Calculated properties

## LaRhAl₄Si₂ (P4/mmm), neutral C interstitial (Cᵢ), 32-atom cell
TASK results
DOS within ~0.4 eV of EF: 0.221 states/eV per atom